Calculations on monoclinic OsInOCl4 (No. 12) with SCAN+rVV10 yield an average volume per atom of 20.7 Å^3/atom.
Calculations on InNbO4 (P21212) with evGW0@r²SCAN yield a calculated minimum direct band gap of 3.939 eV.